Task: estimate the GGA-PBEsol result for a neutral interstitial O atom (O(i)) in orthorhombic Rh3Ta2 (Fdd2) (30-atom cell).
Answer: electronic density of states near the Fermi level (within about 0.4 eV) 0.633 states/eV per atom

Q: What does r²SCAN give for substitutional Co on the Ru site (CoRu) (site 4 of 9) in trigonal Ir5Ru9 (P3m1) (11.1% Co)?
A: The electronic density of states near the Fermi level (within about 0.4 eV) is 0.877 states/eV per atom, the near-E_F spin polarization is -2.70 % and the largest on-site spin moment is 1.964 μ_B.

Q: What does r2SCAN+rVV10 give for monoclinic GaFe5 (C2/m)?
A: The electronic density of states near the Fermi level (within about 0.4 eV) is 0.541 states/eV per atom, the near-E_F spin polarization is -38.84 % and the largest on-site spin moment is 2.821 μ_B.

Task: estimate the HSE result for substitutional Ga on the Al site (GaAl) in cubic AlInZr6 (Pm-3) (1 in 4).
Answer: electronic density of states near the Fermi level (within about 0.4 eV) 0.890 states/eV per atom